[GLLB-SC] PbSSeSn (No. 38): hole effective mass (harmonic mean over directions) = 0.188 m_0
[PW91] L21 Cu2InLu: calculated E_gap = 0.00 eV
[DFT-PBEsol] NbSiC2 (P3m1), P3m1 order with 38% unlike pairs: ΔEf = 0.10 eV per atom
[PET-OMat-S (machine-learned potential)] Ru-Ni compound Ru5Ni3 (No. 25): isotropic shear modulus μ (Hill approximation) = 119.5 GPa, polycrystalline Young's modulus (Hill) = 310.3 GPa
[PBE+D3(BJ)] SSeV (No. 186): magnetic moment per atom = 0.26 μ_B/atom
[DFT-PBE] As2LiO7Sc (No. 5), under uniaxial strain of -1.2% in the [100] direction: calculated minimum vertical band gap = 3.673 eV
[rev-vdW-DF2] InScAsI (P-6m2), at 3 GPa: atomic volume = 28.3 A^3/atom
[DFT-PBEsol] CaAl2HfO6 (Imm2), at 6 GPa: lattice constant a = 5.160 Å, lattice parameter b = 7.321 Å, lattice parameter c = 5.119 Å, crystal density = 6.329 g cm⁻³, mean NN distance = 1.922 Å, shortest Hf–neighbor distance in the first coordination shell = 2.056 Å
[DFT-r2SCAN] PdTe2 (palladium ditelluride), two-dimensional crystal, biaxial strain ε∥ = -1% (remark: doubtful): hole effective mass (harmonic mean over directions) = 0.369 m_0
[rSCAN] InAlO3 (C2/m): ΔEf = -2.50 eV per atom
[MACE-MPA-0 (machine-learned potential)] Fe-Ru compound Fe7Ru (No. 229): wavenumber of the lowest-lying optical phonon at the Brillouin zone centre (negative if imaginary) = 142.2 cm^-1
[GFN1-xTB (tight binding)] GeSi (No. 187): wavenumber of the lowest-lying optical phonon at the Brillouin zone centre (negative if imaginary) = 62.49 cm^-1
[DFT-PBEsol] barium strontium titanium oxide (Ba2SrTi3O9) (No. 65): distance from Ba to its farthest first-shell neighbor = 2.837 Å
[PET-OMat-S (machine-learned potential)] Pb2S2SnTe (No. 71): atomic volume = 29.0 A^3/atom
[HSE06@PBE] MoSe2 (molybdenum diselenide), two-dimensional crystal, same cell size and shape as MoS2: calculated E_gap = 1.84 eV
[DFT-PBEsol] fluorite-type PtSn2 (Fm-3m): electronic density of states near the Fermi level (within about 0.2 eV) = 0.337 states/eV per atom, avg. Fermi velocity vF = 9.037 10⁵ m/s, isotropic shear modulus μ (Hill approximation) = 27.14 GPa, polycrystalline Young's modulus (Hill) = 75.11 GPa, second-order elastic constant C11 = 151.9 GPa, second-order elastic constant C12 = 85.68 GPa
[revPBE] Mn-Ni-Au-Pb compound Mn2NiAuPb2 (No. 160) (remark: doubtful: it includes the strain energy of another functional's geometry): ΔEf = 0.14 eV per atom
[DFT-PBE] niobium nitride (Nb5N6) (No. 193), biaxially strained by -0.8% in the (10-10) plane (remark: doubtful): electronic density of states near the Fermi level (within about 0.4 eV) = 0.290 states/eV per atom
[PW91] lutetium manganese gallium silicide (Lu3Mn3Ga2Si) (No. 174), nonmagnetic calculation: electronic density of states near the Fermi level (within about 0.4 eV) = 1.180 states/eV per atom
[TPSS] C8Si7Zr (No. 6) (remark: doubtful): effective mass of electrons = 0.47 m_0
[CHGNet 0.3.0 (machine-learned potential)] B2 RuZr (No. 221) (remark: without LO-TO splitting): highest optical phonon frequency at Γ = 44 cm^-1
[TPSS] cadmium mercury sulfide (Cd4HgS5) (No. 119): calculated minimum vertical band gap = 0.835 eV
[r2SCAN+rVV10] H2TeO4 (metatelluric acid) (No. 19): calculated minimum vertical band gap = 2.335 eV
[DFT-PBEsol] Ca-Ti-Pb compound CaTi2Pb2 (No. 129): calculated E_gap = 0.00 eV